Computed values

According to r²SCAN, As at the bcc Mo Σ5 (210)[001] symmetric tilt GB (0.89 nm² per solute atom) (remark: not checked against measurements) has a surface binding energy of the solute relative to a substitutional site in bulk Mo, negative for binding, at the most stable site on either fracture surface of -3.51 eV.